## 2H polytype of MoSe2 (P63/mmc) with arsenic replacing 6.25% of the selenium (2.0×10²¹ dopant atoms per cm³), layered crystal in bulk form, neutral dopant superlattice, r2SCAN+rVV10 cell parameters of the undoped host, SOC excluded
r2SCAN on r2SCAN+rVV10 geometries results
remark: the same calculation in HSE06 missed its lab check; the sampled k-points may miss some valleys
m*h,opt: 1.16 mₑ
ωp (unscreened): 1.55 eV

## heavily Al-doped Si3Ge (P-4m2) with 0.694% substitution on the Si sublattice (2.5×10²⁰ cm⁻³), ordered alloy, periodic array of neutral dopants, site beside 2 Si and 2 Ge, at the undoped r2SCAN lattice, site symmetry mm2, no spin-orbit coupling
r²SCAN results
remark: the same calculation in HSE06 missed its lab check; another form is close in energy, and other methods may prefer it
m*h,opt: 0.325 mₑ
ωp (unscreened): 1.03 eV

## SiGe (F-43m) with Tl on 6.25% of the Ge sites (1.5×10²¹ cm⁻³), ordered alloy, periodic array of neutral dopants, at the undoped r2SCAN lattice, no spin-orbit coupling
LAK on r2SCAN geometries results
remark: the same calculation in HSE06 missed its lab check; the mass is rough, as the band is strongly mixed
m*h,opt: 0.368 mₑ
ωp (unscreened): 2.34 eV

## B-doped 4H-SiC (P6₃mc, 1.0×10²¹ cm⁻³, 2.08% of Si sites substituted), ordered array of neutral impurities on hexagonal (h) sites, 4 nearest-neighbor C, pure host's r2SCAN lattice, local symmetry 3m, spin-orbit coupling neglected
LAK on r2SCAN geometries results
remark: the same calculation in HSE06 missed its lab check; another form is close in energy, and other methods may prefer it
m*h,opt: 1.08 mₑ
ωp (unscreened): 1.14 eV

## 2H-phase WSe2 (P63/mmc) with 4.17% Ta-for-W substitution (dopant concentration 6.7×10²⁰ cm⁻³), layered crystal in bulk form, neutral dopant superlattice, r2SCAN+rVV10 cell parameters of the undoped host, SOC excluded
LAK on r2SCAN+rVV10 geometries results
remark: the same calculation in HSE06 missed its lab check; the sampled k-points may miss some valleys
m*h,opt: 0.871 mₑ
ωp (unscreened): 1.03 eV

## SiGe (F-43m) with Al on 3.7% of the Si sites (8.7×10²⁰ cm⁻³), ordered alloy, periodic array of neutral dopants, at the undoped r2SCAN lattice, no spin-orbit coupling
HSE06 on r2SCAN geometries results
remark: this method missed its lab check
m*h,opt: 0.331 mₑ
ωp (unscreened): 1.90 eV

## SiGe (F-43m) with Ga on 1.56% of the Si sites (3.7×10²⁰ cm⁻³), ordered alloy, periodic array of neutral dopants, at the undoped r2SCAN lattice, no spin-orbit coupling
TASK on r2SCAN geometries results
remark: the same calculation in HSE06 missed its lab check
m*h,opt: 0.278 mₑ
ωp (unscreened): 1.35 eV

## Si:In (Fd-3m, 3.12 at.% substitutional, N_In = 1.5×10²¹ cm⁻³), neutral dopants arranged periodically, fixed undoped r2SCAN cell, without spin-orbit interaction
HSE06 on r2SCAN geometries results
remark: this method missed its lab check; the mass is rough, as the band is strongly mixed
m*h,opt: 0.394 mₑ
ωp (unscreened): 2.33 eV

## heavily Al-doped Si3Ge (P-4m2) with 1.04% substitution on the Si sublattice (3.8×10²⁰ cm⁻³), ordered alloy, periodic array of neutral dopants, site beside 2 Si and 2 Ge, at the undoped r2SCAN lattice, site symmetry mm2, no spin-orbit coupling
TASK on r2SCAN geometries results
remark: the same calculation in HSE06 missed its lab check; another form is close in energy, and other methods may prefer it
m*h,opt: 0.305 mₑ
ωp (unscreened): 1.31 eV

## 4H-SiC (P63mc) with Al on 6.25% of the Si sites (3.0×10²¹ cm⁻³), periodic array of neutral dopants, site beside 4 C (hexagonal), at the undoped r2SCAN lattice, site symmetry 3m, no spin-orbit coupling
HSE06 on r2SCAN geometries results
remark: this method missed its lab check; another form is close in energy, and other methods may prefer it; the mass is rough, as the band is strongly mixed
m*h,opt: 1.23 mₑ
ωp (unscreened): 1.84 eV

## Si3Ge (P-4m2) at a substitutional B doping level of 1.5×10²¹/cm³ (12.5% of Ge positions), long-range-ordered alloy, regularly spaced neutral dopants, constrained to the pristine r2SCAN cell, no SO coupling
LAK on r2SCAN geometries results
remark: the same calculation in HSE06 missed its lab check
m*h,opt: 0.393 mₑ
ωp (unscreened): 2.30 eV

## 2H-MoSe2 (P63/mmc) with P on 1.56% of the Se sites (5.0×10²⁰ cm⁻³), bulk layered crystal, periodic array of neutral dopants, at the undoped r2SCAN+rVV10 lattice, no spin-orbit coupling
r2SCAN on r2SCAN+rVV10 geometries results
remark: the same calculation in HSE06 missed its lab check; the mass is rough, as the band is strongly mixed; the sampled k-points may miss some valleys
m*h,opt: 1.19 mₑ
ωp (unscreened): 0.764 eV

## 3C-SiC (F-43m) with Ga on 6.25% of the Si sites (3.0×10²¹ cm⁻³), periodic array of neutral dopants, at the undoped r2SCAN lattice, no spin-orbit coupling
HSE06 on r2SCAN geometries results
remark: this method missed its lab check
m*h,opt: 0.710 mₑ
ωp (unscreened): 2.42 eV

## Si (Fd-3m) with Tl on 1.56% of the Si sites (7.7×10²⁰ cm⁻³), periodic array of neutral dopants, at the undoped r2SCAN lattice, no spin-orbit coupling
LAK on r2SCAN geometries results
remark: the same calculation in HSE06 missed its lab check; the mass is rough, as the band is strongly mixed
m*h,opt: 0.402 mₑ
ωp (unscreened): 1.63 eV

## F-43m 3C-SiC with Al impurities filling 3.12% of the Si sites (N_Al = 1.5×10²¹ cm⁻³), neutral dopants arranged periodically, fixed undoped r2SCAN cell, without spin-orbit interaction
HSE06 on r2SCAN geometries results
remark: this method missed its lab check
m*h,opt: 0.712 mₑ
ωp (unscreened): 1.71 eV

## aluminum-doped SiGe (F-43m) with a dopant concentration of 7.3×10²⁰ atoms/cm³ (3.12% of the silicon replaced), long-range-ordered alloy, regularly spaced neutral dopants, constrained to the pristine r2SCAN cell, no SO coupling
LAK on r2SCAN geometries results
remark: the same calculation in HSE06 missed its lab check
m*h,opt: 0.340 mₑ
ωp (unscreened): 1.72 eV

## SiGe (F-43m) with In on 3.7% of the Ge sites (8.7×10²⁰ cm⁻³), ordered alloy, periodic array of neutral dopants, at the undoped r2SCAN lattice, no spin-orbit coupling
LAK on r2SCAN geometries results
remark: the same calculation in HSE06 missed its lab check
m*h,opt: 0.351 mₑ
ωp (unscreened): 1.85 eV

## aluminum-doped SiGe (F-43m) with a dopant concentration of 8.7×10²⁰ atoms/cm³ (3.7% of the germanium replaced), long-range-ordered alloy, regularly spaced neutral dopants, constrained to the pristine r2SCAN cell, no SO coupling
LAK on r2SCAN geometries results
remark: the same calculation in HSE06 missed its lab check
m*h,opt: 0.350 mₑ
ωp (unscreened): 1.85 eV

## heavily In-doped Si3Ge (P-4m2) with 1.56% substitution on the Ge sublattice (1.9×10²⁰ cm⁻³), long-range-ordered alloy, regularly spaced neutral dopants, constrained to the pristine r2SCAN cell, no SO coupling
r²SCAN results
remark: the same calculation in HSE06 missed its lab check; the mass is rough, as the band is strongly mixed
m*h,opt: 0.334 mₑ
ωp (unscreened): 0.882 eV

## 2H-MoSe2 (P63/mmc) with As on 1% of the Se sites (3.2×10²⁰ cm⁻³), bulk layered crystal, periodic array of neutral dopants, at the undoped r2SCAN+rVV10 lattice, no spin-orbit coupling
TASK on r2SCAN+rVV10 geometries results
remark: the same calculation in HSE06 missed its lab check
m*h,opt: 0.953 mₑ
ωp (unscreened): 0.684 eV

## Si3Ge (P-4m2) at a substitutional In doping level of 1.5×10²¹/cm³ (4.17% of Si positions), ordered alloy, periodic array of neutral dopants, site beside 2 Si and 2 Ge, at the undoped r2SCAN lattice, site symmetry mm2, no spin-orbit coupling
HSE06 on r2SCAN geometries results
remark: this method missed its lab check; another form is close in energy, and other methods may prefer it; the mass is rough, as the band is strongly mixed
m*h,opt: 0.375 mₑ
ωp (unscreened): 2.35 eV

## B-substituted SiGe (F-43m, Ge-site dopant fraction 6.25%, dopant concentration 1.5×10²¹ cm⁻³), long-range-ordered alloy, regularly spaced neutral dopants, constrained to the pristine r2SCAN cell, no SO coupling
TASK on r2SCAN geometries results
remark: the same calculation in HSE06 missed its lab check
m*h,opt: 0.326 mₑ
ωp (unscreened): 2.49 eV

## gallium-doped SiGe (F-43m) with a dopant concentration of 3.7×10²⁰ atoms/cm³ (1.56% of the germanium replaced), long-range-ordered alloy, regularly spaced neutral dopants, constrained to the pristine r2SCAN cell, no SO coupling
LAK on r2SCAN geometries results
remark: the same calculation in HSE06 missed its lab check
m*h,opt: 0.319 mₑ
ωp (unscreened): 1.26 eV

## bulk Si (Fd-3m) containing B_Si defects at a site fraction of 1.85% (9.2×10²⁰ cm⁻³), neutral dopants arranged periodically, fixed undoped r2SCAN cell, without spin-orbit interaction
LAK on r2SCAN geometries results
remark: the same calculation in HSE06 missed its lab check
m*h,opt: 0.389 mₑ
ωp (unscreened): 1.80 eV

## SiGe (F-43m) with Al on 1.56% of the Ge sites (3.7×10²⁰ cm⁻³), ordered alloy, periodic array of neutral dopants, at the undoped r2SCAN lattice, no spin-orbit coupling
LAK on r2SCAN geometries results
remark: the same calculation in HSE06 missed its lab check
m*h,opt: 0.322 mₑ
ωp (unscreened): 1.25 eV

## 2H polytype of MoS2 (P63/mmc) with niobium replacing 12.5% of the molybdenum (2.3×10²¹ dopant atoms per cm³), layered crystal in bulk form, neutral dopant superlattice, r2SCAN+rVV10 cell parameters of the undoped host, SOC excluded
HSE06 on r2SCAN+rVV10 geometries results
remark: this method missed its lab check; the band is ill-defined at some k-points
m*h,opt: 0.828 mₑ
ωp (unscreened): 1.96 eV

## indium-doped SiGe (F-43m) with a dopant concentration of 7.3×10²⁰ atoms/cm³ (3.12% of the germanium replaced), long-range-ordered alloy, regularly spaced neutral dopants, constrained to the pristine r2SCAN cell, no SO coupling
TASK on r2SCAN geometries results
remark: the same calculation in HSE06 missed its lab check
m*h,opt: 0.300 mₑ
ωp (unscreened): 1.84 eV

## 2H-phase WS2 (P63/mmc) with 2.08% As-for-S substitution (dopant concentration 7.7×10²⁰ cm⁻³), layered crystal in bulk form, neutral dopant superlattice, r2SCAN+rVV10 cell parameters of the undoped host, SOC excluded
TASK on r2SCAN+rVV10 geometries results
remark: the same calculation in HSE06 missed its lab check
m*h,opt: 0.781 mₑ
ωp (unscreened): 1.16 eV

## 2H-phase WSe2 (P63/mmc) with 2% V-for-W substitution (dopant concentration 3.2×10²⁰ cm⁻³), layered crystal in bulk form, neutral dopant superlattice, r2SCAN+rVV10 cell parameters of the undoped host, SOC excluded
LAK on r2SCAN+rVV10 geometries results
remark: the same calculation in HSE06 missed its lab check; the sampled k-points may miss some valleys
m*h,opt: 0.881 mₑ
ωp (unscreened): 0.710 eV

## Si-substituted InP (F-43m, P-site dopant fraction 6.25%, dopant concentration 1.2×10²¹ cm⁻³), neutral dopants in a periodic supercell, lattice constants fixed at the undoped r2SCAN+rVV10 values, without SOC
HSE06 on r2SCAN geometries results
remark: this method missed its lab check; the mass is rough, as the band is strongly mixed
m*h,opt: 0.500 mₑ
ωp (unscreened): 1.84 eV

## Si3Ge (P-4m2) with B on 1.56% of the Ge sites (1.9×10²⁰ cm⁻³), ordered alloy, periodic array of neutral dopants, at the undoped r2SCAN lattice, no spin-orbit coupling
TASK on r2SCAN geometries results
remark: the same calculation in HSE06 missed its lab check
m*h,opt: 0.289 mₑ
ωp (unscreened): 0.949 eV

## Si3Ge (P-4m2) at a substitutional Ga doping level of 1.5×10²¹/cm³ (4.17% of Si positions), ordered alloy, periodic array of neutral dopants, site beside 2 Si and 2 Ge, at the undoped r2SCAN lattice, site symmetry mm2, no spin-orbit coupling
LAK on r2SCAN geometries results
remark: the same calculation in HSE06 missed its lab check; another form is close in energy, and other methods may prefer it
m*h,opt: 0.384 mₑ
ωp (unscreened): 2.33 eV